First-principles data

compound; symmetry; system; method; total magnetic moment per atom [μB/atom]
Mn2GeBr6; P-31m; -; TASK; 1.11
Fe4ZnGa3; R-3m; -2.4% axial strain along [1-100] at fixed cross-section; GGA-PBEsol; 0.49